DFT results

r2SCAN+rVV10 run on SiH3Cl on am-HfO2 with a surface OH concentration of 6.7×10¹⁴ cm⁻², molecular adsorbate, areal density 0.84 nm⁻² (remark: one small patch, and a learned potential made the glass; at best metastable, as a reacted form is lower in r2SCAN+rVV10) finished: shortest bond from adsorbate H to surface Hf = 2.14 Å, shortest bond from adsorbate Si to surface O = 1.86 Å, shortest hydrogen bond (O-H···Cl, from the surface's H to the acceptor) = 2.33 Å, largest change in Si-Cl bond length on adsorption = 0.228 Å, largest change in Si-H bond length on adsorption = 0.028 Å